r²SCAN gives CaY2Pt2 (P4/mbm) a reflectance at a wavelength of 450 nm of 41 %, a reflectance at a wavelength of 550 nm of 48 %, a reflectance at a wavelength of 633 nm of 58 % and a reflectance at a wavelength of 650 nm of 58 %. r²SCAN predicts that Bi2Au9Ba (R-3m, rhombohedral) has a reflectance at a wavelength of 450 nm of 52 %, a reflectance at a wavelength of 550 nm of 56 %, a reflectance at a wavelength of 633 nm of 54 % and a reflectance at a wavelength of 650 nm of 55 %. r²SCAN gives AgIr4La2Ge3 (P-4m2, tetragonal) a reflectance at a wavelength of 450 nm of 51 %, a reflectance at a wavelength of 550 nm of 48 %, a reflectance at a wavelength of 633 nm of 54 % and a reflectance at a wavelength of 650 nm of 55 %. r²SCAN predicts that Au3AgY (P2_1/m, monoclinic) has a reflectance at a wavelength of 450 nm of 48 %, a reflectance at a wavelength of 550 nm of 57 %, a reflectance at a wavelength of 633 nm of 60 % and a reflectance at a wavelength of 650 nm of 62 %. r²SCAN gives Cu8CaSb4 (I4/m, tetragonal) a reflectance at a wavelength of 450 nm of 51 %, a reflectance at a wavelength of 550 nm of 52 %, a reflectance at a wavelength of 633 nm of 50 % and a reflectance at a wavelength of 650 nm of 49 %. r²SCAN predicts that InRuSc3 (Fmmm, orthorhombic) has a reflectance at a wavelength of 450 nm of 48 %, a reflectance at a wavelength of 550 nm of 52 %, a reflectance at a wavelength of 633 nm of 52 % and a reflectance at a wavelength of 650 nm of 52 %. r²SCAN predicts that Al8Mn4Gd (I4/mmm, tetragonal) has a reflectance at a wavelength of 450 nm of 50 %, a reflectance at a wavelength of 550 nm of 48 %, a reflectance at a wavelength of 633 nm of 51 % and a reflectance at a wavelength of 650 nm of 51 %. r²SCAN gives OsCeSi (P4/nmm, tetragonal) a reflectance at a wavelength of 450 nm of 44 %, a reflectance at a wavelength of 550 nm of 41 %, a reflectance at a wavelength of 633 nm of 46 % and a reflectance at a wavelength of 650 nm of 47 %. r²SCAN gives Pt3Ca2 (Cmce, orthorhombic) a reflectance at a wavelength of 450 nm of 47 %, a reflectance at a wavelength of 550 nm of 47 %, a reflectance at a wavelength of 633 nm of 46 % and a reflectance at a wavelength of 650 nm of 47 %. r²SCAN gives Al3InIr2Ca2 (Cm, monoclinic) a reflectance at a wavelength of 450 nm of 44 %, a reflectance at a wavelength of 550 nm of 49 %, a reflectance at a wavelength of 633 nm of 61 % and a reflectance at a wavelength of 650 nm of 60 %. r²SCAN gives Pd2RuSc3Ge3 (Amm2, orthorhombic) a reflectance at a wavelength of 450 nm of 46 %, a reflectance at a wavelength of 550 nm of 46 %, a reflectance at a wavelength of 633 nm of 50 % and a reflectance at a wavelength of 650 nm of 50 %. r²SCAN gives IrRu2Zr3 (P4/mmm, tetragonal) a reflectance at a wavelength of 450 nm of 46 %, a reflectance at a wavelength of 550 nm of 46 %, a reflectance at a wavelength of 633 nm of 50 % and a reflectance at a wavelength of 650 nm of 52 %. r²SCAN gives ordered Hf1.5Zr2.5N (Ibam, orthorhombic) a reflectance at a wavelength of 450 nm of 49 %, a reflectance at a wavelength of 550 nm of 51 %, a reflectance at a wavelength of 633 nm of 56 % and a reflectance at a wavelength of 650 nm of 57 %. r²SCAN gives Sr3In4Sn4 (Immm) a reflectance at a wavelength of 450 nm of 60 %, a reflectance at a wavelength of 550 nm of 58 %, a reflectance at a wavelength of 633 nm of 60 % and a reflectance at a wavelength of 650 nm of 61 %. r²SCAN predicts that NiIrIn2 (P4/mmm) has a reflectance at a wavelength of 450 nm of 44 %, a reflectance at a wavelength of 550 nm of 41 %, a reflectance at a wavelength of 633 nm of 46 % and a reflectance at a wavelength of 650 nm of 47 %. r²SCAN predicts that Sc4PdAgZn2 (R-3m) has a reflectance at a wavelength of 450 nm of 37 %, a reflectance at a wavelength of 550 nm of 36 %, a reflectance at a wavelength of 633 nm of 44 % and a reflectance at a wavelength of 650 nm of 46 %. r²SCAN predicts that PdRuNb2 (P4/mmm, tetragonal) has a reflectance at a wavelength of 450 nm of 61 %, a reflectance at a wavelength of 550 nm of 64 %, a reflectance at a wavelength of 633 nm of 64 % and a reflectance at a wavelength of 650 nm of 63 %. r²SCAN gives GaY8Ge5 (I-4, tetragonal) a reflectance at a wavelength of 450 nm of 38 %, a reflectance at a wavelength of 550 nm of 45 %, a reflectance at a wavelength of 633 nm of 46 % and a reflectance at a wavelength of 650 nm of 47 %. r²SCAN predicts that Y2Ga2Sn (Cmmm) has a reflectance at a wavelength of 450 nm of 49 %, a reflectance at a wavelength of 550 nm of 49 %, a reflectance at a wavelength of 633 nm of 52 % and a reflectance at a wavelength of 650 nm of 52 %. r²SCAN gives Pd2Mg5La (Immm, orthorhombic) a reflectance at a wavelength of 450 nm of 63 %, a reflectance at a wavelength of 550 nm of 70 %, a reflectance at a wavelength of 633 nm of 74 % and a reflectance at a wavelength of 650 nm of 75 %. r²SCAN gives NiNbZr (P2_1/m, monoclinic) a reflectance at a wavelength of 450 nm of 56 %, a reflectance at a wavelength of 550 nm of 60 %, a reflectance at a wavelength of 633 nm of 63 % and a reflectance at a wavelength of 650 nm of 63 %. r²SCAN predicts that SmPdTl (P-62m) has a reflectance at a wavelength of 450 nm of 47 %, a reflectance at a wavelength of 550 nm of 52 %, a reflectance at a wavelength of 633 nm of 54 % and a reflectance at a wavelength of 650 nm of 53 %. r²SCAN predicts that Al2Ga2ScSr (P-3m1, trigonal) has a reflectance at a wavelength of 450 nm of 49 %, a reflectance at a wavelength of 550 nm of 48 %, a reflectance at a wavelength of 633 nm of 52 % and a reflectance at a wavelength of 650 nm of 52 %. r²SCAN predicts that Ir7Sc (Fm-3m, cubic) has a reflectance at a wavelength of 450 nm of 68 %, a reflectance at a wavelength of 550 nm of 71 %, a reflectance at a wavelength of 633 nm of 71 % and a reflectance at a wavelength of 650 nm of 72 %. r²SCAN predicts that Ga3Ir4ZrLa2 (P-4m2, tetragonal) has a reflectance at a wavelength of 450 nm of 48 %, a reflectance at a wavelength of 550 nm of 48 %, a reflectance at a wavelength of 633 nm of 47 % and a reflectance at a wavelength of 650 nm of 48 %. r2SCAN+rVV10 predicts that Ca3Zn2Sb4 (C2/m) has a reflectance at a wavelength of 450 nm of 46 %, a reflectance at a wavelength of 550 nm of 39 %, a reflectance at a wavelength of 633 nm of 44 % and a reflectance at a wavelength of 650 nm of 44 %. r²SCAN gives CuPtLa2Si4 (Amm2, orthorhombic) a reflectance at a wavelength of 450 nm of 47 %, a reflectance at a wavelength of 550 nm of 51 %, a reflectance at a wavelength of 633 nm of 52 % and a reflectance at a wavelength of 650 nm of 53 %. r²SCAN gives Fe8V (I4/mmm, tetragonal) a reflectance at a wavelength of 450 nm of 54 %, a reflectance at a wavelength of 550 nm of 54 %, a reflectance at a wavelength of 633 nm of 56 % and a reflectance at a wavelength of 650 nm of 56 %. r²SCAN predicts that In3CuPt4Ba2 (P-4m2, tetragonal) has a reflectance at a wavelength of 450 nm of 48 %, a reflectance at a wavelength of 550 nm of 51 %, a reflectance at a wavelength of 633 nm of 57 % and a reflectance at a wavelength of 650 nm of 58 %. r²SCAN gives Sn3AlSr2 (Cm, monoclinic) a reflectance at a wavelength of 450 nm of 57 %, a reflectance at a wavelength of 550 nm of 53 %, a reflectance at a wavelength of 633 nm of 52 % and a reflectance at a wavelength of 650 nm of 52 %. r²SCAN gives Al2Ca2SrGe2 (Immm, orthorhombic) a reflectance at a wavelength of 450 nm of 43 %, a reflectance at a wavelength of 550 nm of 42 %, a reflectance at a wavelength of 633 nm of 43 % and a reflectance at a wavelength of 650 nm of 44 %. r²SCAN predicts that Rh6MoTa (P4/mmm, tetragonal) has a reflectance at a wavelength of 450 nm of 66 %, a reflectance at a wavelength of 550 nm of 69 %, a reflectance at a wavelength of 633 nm of 66 % and a reflectance at a wavelength of 650 nm of 66 %.